{"compound": "polar Pca2₁ phase of HfO2 with 3.12 cat.% Pb and compensating vacancies on 1.56% of O sites", "system": "fully relaxed, single Hf31PbO63 SQS", "method": "r2SCAN+rVV10", "remark": "not checked against measurements", "a-axis length [Å]": 5.247, "lattice constant b [Å]": 5.014, "unit-cell parameter c [Å]": 5.061}
{"compound": "gas-phase reaction CH3CH(CH3)NC(CH3)NC(CH3)CH3 → CH3C(CH3)NC(CH3)NH + CH3CHCH2", "method": "PBE0-D3(BJ)", "remark": "the same calculation in ωB97M-V missed its lab check on main-group barriers", "activation enthalpy ΔH‡ at 298 K, one step [kJ mol⁻¹]": 258.1, "activation entropy at 298 K and 1 bar (one step) [J/(mol K)]": -5}
{"compound": "gas-phase dissociative electron attachment e⁻ + BCl2(NEt2) → BCl(NEt2)⁻ + Cl", "method": "ωB97M-V//ωB97X-D3(BJ)", "remark": "not checked against measurements", "thermodynamic threshold energy at 0 K [eV]": 4.61}
{"compound": "N2H4 on β-Si3N4(0001) with surface coverages of 6.0 OH/nm² and 6.0 NH/nm²", "system": "molecular adsorbate, areal density 0.67 nm⁻²", "method": "r2SCAN+rVV10", "remark": "the surface is metastable, as it has a lower form", "shortest hydrogen bond donated by surface O-H groups, H···N distance [Å]": 1.69, "largest change in N–H bond distance upon adsorption [Å]": 0.007, "largest N-N bond length change upon adsorption [Å]": 0.001}
{"compound": "the fcc Cu(111) / 3 atomic planes of Ta-terminated rock-salt TaN(111) / hcp Ru(0001) junction", "system": "listed from the bottom up, matched at 13:9:12 surface cells, strained by up to 1.4%, each crystal's close-packed rows turned from the last one's by 14° then 30°", "method": "r2SCAN + Landauer transport", "remark": "this method missed its lab check on sharp joins of pure metals; an idealized interface", "specific resistance (resistance × area) [fΩ m²]": 1.21, "mean electron reflection probability for incidence from the lower Cu [%]": 53.8, "mean electron reflectivity seen from the upper Ru [%]": 70.3, "areal Landauer conductance [×10¹⁵ S/m²]": 0.5134}
{"compound": "Ce-doped antipolar orthorhombic Pbca Hf0.5Zr0.5O2 with 6.25% of the cation sites occupied by Ce", "system": "film constrained in plane to the (111) net of the polar phase, biaxially strained by -3%, own lowest-energy orientation, alloy modeled by one Hf15Zr15Ce2O64 SQS", "method": "HSE06 on r2SCAN+rVV10 geometries", "remark": "not checked against measurements", "calculated band gap (counting any defect levels) [eV]": 4.32}
{"compound": "Ti", "space_group": "P6_3/mmc, hexagonal", "system": "fluorine interstitial defect (F(i)), energetically preferred site, F with 6 neighboring Ti, referenced to F2 gas", "method": "PBEsol on rescaled r2SCAN geometries", "remark": "not checked against measurements", "heat of solution without zero-point correction [eV]": -3.55, "energy of solution corrected for zero-point vibrations using r2SCAN frequencies [eV]": -3.52}
{"compound": "an O vacancy with added N near the interface of amorphous SiO2 on amorphous InGaZnO4 (model 2)", "system": "0.5 Å into the amorphous SiO2 from interface 2", "method": "HISS", "remark": "one site in one model; a metastable level in HSE06; the same calculation in HSE06 missed its lab check", "(+2/+1) charge transition level above the VBM of amorphous InGaZnO4 [eV]": 2.52, "(+1/0) charge transition level above the VBM of amorphous InGaZnO4 [eV]": 2.10}
{"compound": "gas-phase ion-pair formation e⁻ + GaCl3(NMe3) → GaCl2(NMe3)⁺ + Cl⁻ + e⁻", "method": "PBE0-D3(BJ)//ωB97X-D3(BJ)", "remark": "not checked against measurements", "thermodynamic threshold energy at 0 K [eV]": 7.29}
{"compound": "gas-phase dissociative electron attachment e⁻ + SrMe2 → SrMe + CH3⁻", "method": "B2GP-PLYP-D3(BJ)//ωB97X-D3(BJ)", "remark": "not checked against measurements", "thermodynamic threshold energy at 0 K [eV]": 1.92}
{"compound": "amorphous InGaZnO4 (cooled at 3 K/ps)", "system": "O atom (bonded to 2 In, 1 Ga and 1 Zn at 1.84 to 2.34 Å), defect-free, quenched sample 4", "method": "r2SCAN with semicore states", "remark": "such values missed their lab check; a learned potential made the glass; the sign means little, as η is near 1", "¹⁷O quadrupole coupling constant (C_Q) [MHz]": -2.28}
{"compound": "bare Cu(100) substrate", "system": "ordered monolayer of the alkyne C14H26 (R-C≡CH → RCC* + ½ H2, R = dodecyl), coverage 5.26 molecules nm⁻², 2 per surface cell", "method": "rev-vdW-DF2", "remark": "this kind of calculation missed its lab check; such changes were mostly too negative", "work function difference (coated minus uncoated) [eV]": -1.98}
{"compound": "isolated Ir atom on free-standing Stone-Wales-defected graphene", "method": "RPBE on r2SCAN+rVV10 geometries", "remark": "not checked against measurements; the atom heals the defect; the highest hop lies on one face, not in the crossing", "barrier to cross the sheet from its landing position [eV]": 2.06}
{"compound": "bare W(110)", "system": "reaction [C2H5O]* + HfCp2Me2 → Me* + [C2H5O]Hf(C5H5)2Me (HfCp2Me2 = bis(cyclopentadienyl)dimethylhafnium) at a full inhibitor layer of ethanol (bound by EtOH → C2H5O* + ½ H2; 6.7 per nm²), less one molecule per cell,, 1.48 nm² cell", "method": "rev-vdW-DF2//r2SCAN+rVV10", "remark": "not checked against measurements; the reference layer relaxed to a lower form; the separated products may be too high", "E(separated products) − E(separated reactants) [eV]": 0.16}
{"compound": "Σ9 (111)/(-1-15)[1-10] asymmetric tilt grain boundary in diamond-cubic C", "method": "HSE", "remark": "not checked against measurements; the boundary was relaxed in a higher electronic state", "work of separation per unit area [J/m2]": 7.91}
{"compound": "quartz (SiO2)", "space_group": "P3_221, trigonal", "system": "complex formed by a carbon atom occupying an oxygen lattice site and a carbon atom occupying an oxygen lattice site (C(O)–C(O)), charge 0, atom: C with 1 C at 1.39 Å and 2 Si at 1.87 to 1.89 Å, part of the defect", "method": "r²SCAN", "ground-state Bader charge of C [e]": -1.30}
{"compound": "bare Mo(110) substrate", "system": "ordered monolayer of the thiol C8H18S (R-SH → RS* + ½ H2, R = octyl)", "method": "rev-vdW-DF2", "remark": "this kind of calculation missed its lab check", "grafting density σ with minimum energy per molecule (σ = 3.58, 4.09 or 4.77) [molecules/nm²]": 3.58}
{"compound": "gas-phase reaction Rh(CH2CHCH2)(CO)2 → Rh(CH2CHCH2)(CO) + CO", "method": "RPBE//PBE0-D3(BJ)", "remark": "not checked against measurements", "ΔH_r(T = 298 K) [kJ mol⁻¹]": 175.2}
{"compound": "ligand redistribution AlF3(g) + SiH2I2(g) → AlF2I(g) + SiH2FI(g)", "method": "ωB97X-D3(BJ)", "ΔS_rxn at 298 K and 1 bar [J/(mol K)]": 17.1, "ΔZPE_rxn [kJ mol⁻¹]": 1.0}
{"compound": "a free-standing (111) film of 2 cation layers cut from polar orthorhombic (Pca21) HfO2", "system": "polar axis c, in-plane lattice relaxed, with areas as cut, bare, faces named by its polarization as cut", "method": "one-shot HSE06 on r2SCAN+rVV10 orbitals and geometries", "remark": "not checked against measurements; the film left that phase as it relaxed, and what it became depends on the search", "slab energy in excess of the bulk crystal divided by the total area of both surfaces [J/m2]": 0.852, "relative energy ΔE referenced to monoclinic P21/c bulk [meV per cation]": 669.1}
{"compound": "aqueous [TiCl(H2O)5]³⁺", "system": "octahedral, singlet", "method": "B3LYP-D4/C-PCM with 12 explicit outer waters", "average titanium–chlorine bond length [Å]": 2.267, "⟨r(Ti–OH2)⟩ [Å]": 1.980, "total number of HBs donated to the outer solvating waters": 10, "number of solute–outer water hydrogen bonds with the solute as acceptor": 0.00}
{"compound": "ZrCl4 on an initially clean (110) surface of In0.5Ga0.5As", "system": "molecular adsorbate, areal density 0.69 nm⁻²", "method": "ωB97M-V//r2SCAN+rVV10", "remark": "the same calculation in r2SCAN+rVV10 missed its lab check; the alloy is an ordered stand-in", "energy of adsorption, negative when adsorption is favorable [eV]": -1.39}
{"compound": "interstitial H in amorphous In-Ga-Zn oxide (In:Ga:Zn = 1:4:1)", "system": "174-atom sample no. 7", "method": "DD-PBE0", "remark": "a learned potential made the glass; the activation energy is too high, to judge by measurements", "activation energy for long-range migration out of the deepest trap site, charge +1 [eV]": 1.32}
{"compound": "zinc blende Ge0.5Si0.5", "system": "gallium atom occupying a germanium lattice site (Ga(Ge)), ordered structure, -1 charge state, defect concentration 1×10²⁰ cm⁻³, electron-phonon scattering neglected", "method": "PBEsol (partly with r2SCAN force constants) + T-matrix and Boltzmann transport", "remark": "the same calculation in r2SCAN missed its lab check on dopants that give free carriers; the real, disordered material conducts heat much less well", "loss of lattice thermal conductivity (LTC) at 300 K [%]": 9.1, "increase in thermal resistivity at 300 K [m K/kW]": 0.92}
{"compound": "reaction cyclo[C(CCH)CCHCHCH]* → cyclo[C(C)CCHCHCH]* + CH* on Ni/Si-terminated NiSi(111)", "method": "rev-vdW-DF2", "remark": "not checked against measurements; the surface itself rearranges", "reaction energy relative to isolated adsorbed species, without coadsorbate interactions [eV]": 0.37}
{"compound": "Si", "system": "silver on a lattice site (Ag(Si)), defects of charge +1 at 1 × 10²⁰ cm⁻³, no scattering by free electrons or holes", "method": "HSE06 (partly with r2SCAN force constants) + T-matrix and Boltzmann transport", "remark": "the same calculation in r2SCAN missed its lab check on dopants that give free carriers; may not be converged in the phonon mesh; rough, as its electronic state depends on the k-points; rough, as an atom is too loosely held to be harmonic; the force constants are rough", "loss of lattice thermal conductivity (LTC) at 300 K [%]": 79, "increase in thermal resistivity at 300 K [m K/kW]": 21}
{"compound": "3-layer stack of GaS in AbbA CaaC AccA stacking", "system": "anion positions in capital letters, lowest atomic plane first", "method": "rev-vdW-DF2", "remark": "not checked against measurements", "mean electrostatic potential at the atomic positions in layer 2 referenced to that in layer 1 (bottom layer counted first) [mV]": 23.8, "mean electrostatic potential at the atomic positions in layer 3 referenced to that in layer 2 (bottom layer counted first) [mV]": -6.9}
{"compound": "pristine TiN(100)", "system": "C atom (bonded to 3 H and N; one of 8 alike) of intact adsorbed Hf(NMe2)4, coverage 0.86 × 10¹⁴ cm⁻²", "method": "RPBE ΔSCF on r2SCAN+rVV10 geometries", "remark": "its lab check passed, but had no case like this; the hole is probably overscreened in this small cell", "E_B(C 1s) (E_F = 0, calibrated to one experimental line) [eV]": 286.55}
{"compound": "Si0.5Ge0.5(100)-(2×1), with one H on each dimer atom versus amorphous HfO2 with 6.7 OH per nm²", "system": "initial uptake of tetrakis(dimethylamido)hafnium after the inhibitor (dimethylamino)trimethylsilane (100 Pa; a full layer wherever it stays), precursor at 10 Pa", "method": "transition-state theory on HSE06-D3(BJ)//r2SCAN+rVV10 (no better than guessing on published processes)", "remark": "r2SCAN+rVV10 missed its lab check on sticking probabilities; first steps on ideal surfaces, not a film's selectivity; one patch of a glass that a learned potential made; the limits are for a further step that takes 1 s or no time; this approach missed its lab check on selectivity; uptake on H-terminated SiGe may be too low; uptake on HfO2 is rough", "common logarithm of the uptake rate on H-terminated SiGe normalized to that on HfO2 (lower limit, 150 °C)": 2.8, "common logarithm of the uptake rate on H-terminated SiGe normalized to that on HfO2 (lower limit, 250 °C)": 3.2, "high end of the range of log10 uptake rate ratios for H-capped SiGe over HfO2 at 150 °C": 15.7, "high end of the range of log10 uptake rate ratios for H-capped SiGe over HfO2 at 250 °C": 13.8}
{"compound": "gas-phase ion-pair formation e⁻ + Ti(MeCp)Cl3 → TiCl3⁻ + MeCp⁺ + e⁻", "method": "PBE0-D3(BJ)//ωB97X-D3(BJ)", "remark": "not checked against measurements; a ground state's spin is unsure", "thermodynamic threshold energy at 0 K [eV]": 8.97}
{"compound": "amorphous In-Ga-Zn-O (In:Ga:Zn = 1:3:6)", "system": "O atom (bonded to 1 Ga and 2 Zn; 2.88 Å from the defect) at interstitial H (charge +1; as a hydroxyl; nearest metals Ga at 2.4 Å, Zn at 2.4 Å, Zn at 2.6 Å, Ga at 3.2 Å and Zn at 3.4 Å)", "method": "LAK on r2SCAN geometries", "remark": "such values missed their lab check; a learned potential made the glass", "¹⁷O quadrupole coupling constant (C_Q) [MHz]": 4.49}
{"compound": "second transition state in the aqueous oxidation of the Ge-Ge bond of Ge(GeH3)F2-GeH3 (a cluster model of germanium) by HO2⁻", "system": "3 further explicit waters, etchant at 1 mol/L, multistep oxidation; at this point: Ge-O forms, Ge-Ge breaks, O-O breaks and H transfer", "method": "B3LYP-D4/C-PCM", "Ge–Ge_LG distance (LG: leaving group) [Å]": 2.605, "imaginary frequency (absolute value) [cm^-1]": 503}